Crystal & Symmetry & Case & Method & Remark & Result & measured \\
\hline
MgSn$_{2}$O$_{3}$ & No. 59 & 2D sheet, 1-layer slab & rVV10 & - & electron affinity 2.9 eV & - \\
Ta$_{2}$MnRu & No. 123 & - & MACE-MPA-0 (machine-learned potential) & - & bulk modulus 241 GPa & - \\
CsPd$_{2}$F$_{5}$ & No. 15 & neutral V$_{\mathrm{F}}$ (site 2 of 2), 32-site supercell & r2SCAN & - & density of states within about 0.4 eV of the Fermi level 0.305 states/eV per atom & - \\
Na$_{3}$Ca$_{2}$BiO$_{6}$ & No. 70 & neutral V$_{\mathrm{Ca}}$, 24-site supercell & r2SCAN & - & net spin moment of the cell 2 μB; largest spin moment on one atom 0.387 μB & - \\
CaYAgS$_{3}$ & No. 11 & (1 0 0) surface, slab thickness = 21.9 Å & HISS & - & ionization potential 6.4 eV & - \\
tetragonal YNbO$_{4}$ & No. 88 & - & B3LYP & - & theoretical widest gap near the Fermi level 5.864 eV; theoretical gap between filled and empty levels 5.864 eV & YNbO4 (C2/c): optical gap = 4.3 eV (luminescence excitation spectrum) \\
BaReF$_{6}$ & No. 166 & (11$\bar{2}$0) surface, slab thickness = 7.5 Å & HSE06 & - & largest spin moment on one atom 1.759 μB & - \\
ordered W$_{0.75}$Mo$_{0.25}$Se$_{1.5}$Te$_{0.5}$ & No. 25 & Sb$_{\mathrm{Te}}$, 1 out of 4 & LDA & - & theoretical widest gap near the Fermi level 0.460 eV; theoretical gap between filled and empty levels 0.000 eV & - \\
Zr$_{3}$Ni$_{4}$Si$_{2}$ & No. 157 & neutral V$_{\mathrm{Ni}}$ (12-fold site), 27-site supercell & HSE06 & - & density of states within about 0.4 eV of the Fermi level 0.547 states/eV per atom & - \\
Y$_{4}$SiPSe$_{2}$ & No. 10 & - & PET-OMat-S (machine-learned potential) & - & shear modulus (Hill average) 46.42 GPa; Young's modulus (Hill average) 114.6 GPa; Poisson's ratio (Hill average) 0.235; longitudinal speed of sound in a polycrystal 5.214 km/s; transverse speed of sound in a polycrystal 3.069 km/s; elastic Debye temperature 350.5 K & - \\
Au2Ag8Zn & C2/m & (110) surface, 7.8 Å film & r2SCAN & - & work function 4.2 eV & - \\
Ti4SnN2O & P-6m2 & (11-20) surface, 4.6 Å film & PBEsol+DMFT & - & theoretical band gap 0.0 eV & - \\
Ta$_{2}$W$_{2}$Ru & No. 139 & Fe$_{\mathrm{Ru}}$, 1 out of 5 & r2SCAN & - & substitution energy 0.5 eV & - \\
Ni3In & I4/mmm & - & PBEsol & - & lowest optical phonon at the zone centre (negative if imaginary) 150.9 cm⁻¹ & - \\
D022 NbPd$_{3}$ & No. 139 & Si$_{\mathrm{Pd}}$ (site 1 of 2), x_Si = 16.7% & PBEsol & - & density of states within about 0.4 eV of the Fermi level 0.633 states/eV per atom & - \\
Ba$_{4}$Rh$_{2}$AgAuN$_{2}$ & No. 139 & - & optB88-vdW & - & energy of formation -0.6 eV per atom & - \\
BaO$_{6}$Cl$_{2}$ & No. 43 & (0 1 0) surface, slab thickness = 13.3 Å & SCAN+rVV10 & doubtful: it includes the strain energy of another functional's geometry & surface energy 0.3 J/m² & - \\
SnGe$_{5}$ & No. 25 & Sb$_{\mathrm{Ge}}$ (site 4 of 7), 1 out of 20 & HSE06 & - & density of states within about 0.4 eV of the Fermi level 0.183 states/eV per atom & - \\
KAuCdS$_{2}$ & No. 13 & (0 1 0) surface, slab thickness = 5.3 Å & PBEsol & - & ionization potential 4.8 eV & - \\
PbSnS$_{2}$ & - & slab cut parallel to the (10$\bar{1}$0) plane, ~8 Å thick ({211} of the parent cubic lattice) & PBEsol & - & electron affinity 4.1 eV & - \\
CuAg$_{5}$ZnO$_{8}$ & No. 71 & - & MACE-MPA-0 (machine-learned potential) & - & shear modulus (Hill average) 17.09 GPa; Young's modulus (Hill average) 48.38 GPa; highest zone-centre vibration of the computed cell 544.6 cm⁻¹; energy of mixing from Cu6ZnO8 and Ag6ZnO8 in the Fm-3m structure -6.268 meV/atom; Poisson's ratio (Hill average) 0.415; longitudinal speed of sound in a polycrystal 4.548 km/s & - \\
Sc$_{3}$IrRh$_{2}$Sn$_{3}$ & No. 189 & (10$\bar{1}$0) surface, slab thickness = 19.2 Å & HSE06 & - & theoretical band gap 0.0 eV & - \\
Cs$_{3}$Cl$_{2}$Br & No. 164 & Se$_{\mathrm{Br}}$, 1 out of 4 & LDA & - & net spin moment of the cell 1 μB; largest spin moment on one atom 0.485 μB & - \\
MnFe5Ni6 & P4/mmm & Co substituting for Ni (site 1 of 3), 16.7% Co & HSE06 & - & density of states within about 0.4 eV of the Fermi level 0.333 states/eV per atom; spin polarisation near the Fermi level -35.92 %; net spin moment of the cell 25.93 μB; largest spin moment on one atom 3.958 μB & - \\
Ge10Si3C3 & P3m1 & neutral Ge vacancy (site 3 of 10), 48-atom cell, from the pure elements & LDA & doubtful: it includes the strain energy of another functional's geometry & defect formation energy 0.4 eV & - \\
TiNb$_{2}$ & No. 139 & (1 0 1) surface, slab thickness = 12.4 Å & MACE-MPA-0 (machine-learned potential) & - & surface energy 2.0 J/m² & - \\
TlHgInBr$_{5}$Cl & No. 1 & - & SevenNet-l3i5 (machine-learned potential) & doubtful: the cell and its end members may not have kept one structure & energy of mixing from TlHgInCl6 and TlHgInBr6 in the P312 structure -4.790 meV/atom & - \\
inverse Heusler Mn2CoGa & F-43m & Al substituting for Co, 1 in 8 & PBEsol+DMFT & - & largest lasting moment of a d shell in the paramagnet 2.648 μB; largest instantaneous moment of a d shell 3.028 μB & - \\
TiTaCo5Pt & Pmm2 & Nb substituting for Ta, 1 in 4 & r2SCAN & - & lattice constant a 3.606 Å; lattice constant b 3.659 Å; lattice constant c 7.312 Å; mean distance from the doped site to its 12 nearest neighbours 2.587 Å; change in volume per atom 0.029 % & - \\
Ti4Ta4W3 & C2/m & - & MACE-MPA-0 (machine-learned potential) & - & lowest optical phonon at the zone centre (negative if imaginary) 37.51 cm⁻¹ & - \\
Sc$_{3}$Hf$_{2}$NbN$_{6}$ & No. 12 & (0 1 0) surface, slab thickness = 14.1 Å & r2SCAN & - & theoretical band gap 0.0 eV & - \\
Y2SiS & I41/amd & - & RPA@r2SCAN & - & energy of formation -1.6 eV per atom & - \\